First-principles data

crystal, case, theory, remark, net per-cycle Ir growth at 200 °C [atoms/nm²]
"thermal ALD of Ir on Ir(111) from Ir(Me-amd)(CO)2, then AlH3(N(CH3)3)", "doses: 10 Pa for 2 s then 100 Pa for 10 s, with 5 s purges, Me-amd: N,N'-dimethylacetamidinate", a mean-field microkinetic model on r2SCAN+rVV10//rev-vdW-DF2 (worse than guessing on published processes), "this model missed its lab check; the model has no sink for the precursor's carbon, so any that stays limits growth; unlimited, CVD-like growth from an endless supply of gas, off the film's composition, with solid AlN favoured; not yet steady", 0.17